Simulation summary

- Si(111), with one H on each top Si atom, band of the rock of CH3 bonded to Si (mixed with the antisymmetric Si-C stretch of CH3 bonded to Si; the 3rd highest in wavenumber of 3 such; 3 modes per cell) at the reacting site after the step Si-H* + SiMe3(NMe2) → Si-SiMe3* + HNMe2, 1.2 nm² cell: rev-vdW-DF2 (remark: not checked against measurements; the product may have lower forms) IIR per cell (E ⊥ surface) 0.0 km/mol